Simulation summary

r²SCAN predicts that CrRu2Zn2 (I4/mmm) has a nearest neighbours (Cr–Ru) of 2.54 Å and a nearest neighbours (Zn–Zn) of 2.60 Å.